Task: estimate the DFT (r2SCAN) result for the Al/TiN/Al via interface, fcc Al(111) on both sides, with 7 atomic planes of N-terminated rock-salt TiN(111) (bottom electrode first and aligned with the top one, up to 3.7% strain, close-packed rows parallel) (remark: an idealized interface).
Answer: interlayer spacing (between the lower Al and the TiN) 1.05 Å, shortest Al-N distance (between the lower Al and the TiN) 1.97 Å and shortest Al-Ti distance (between the lower Al and the TiN) 2.97 Å

Task: estimate the DFT (r2SCAN) result for an O atom (bonded to 1 In, 1 Ga and 1 Zn; 2.75 Å from the defect) at interstitial H (charge -1; as H on metal; nearest metals Zn at 1.6 Å, Ga at 1.8 Å, In at 3.1 Å, Ga at 3.2 Å and Ga at 3.2 Å) in amorphous In-Ga-Zn oxide (In:Ga:Zn = 1:2:1) (remark: not checked against measurements; a learned potential made the glass; usually not the lowest form at this charge; without the cell's charged background, about 0.2 eV higher per unit of positive charge; with the core hole its sign may differ).
Answer: initial-state O 1s binding-energy shift (relative to its element's mean in the defect-free film) -0.50 eV and initial-state O 1s binding-energy shift (relative to the same atom without the defect) 0.01 eV

Task: estimate the PBEsol on rescaled r2SCAN geometries result for an unsupported Ø 1.65 nm nanowire with [100] axial orientation, made of tetragonal WSi2 (I4/mmm, #139) (wire stoichiometry W17Si34, 51 atoms in the 1D unit cell, temperature 300 K, axial current flow) (remark: not checked against measurements; functionals differ widely on its moments; the k-mesh may miscount a channel).
Answer: ballistic conductance (Fermi level shifted by -0.2 eV) 10.7 G₀, ballistic conductance (Fermi level shifted by -0.1 eV) 11.3 G₀, ballistic conductance (Fermi level shifted by +0.1 eV) 6.32 G₀ and ballistic conductance (Fermi level shifted by +0.2 eV) 7.37 G₀

Task: estimate the r2SCAN on HSE06 geometries result for a zinc–oxygen divacancy in ZnO (net charge +2, S = 1 spin state, roughly Cs-symmetric).
Answer: net spin on all the O atoms 1.82 electrons and net spin on all the Zn atoms 0.18 electrons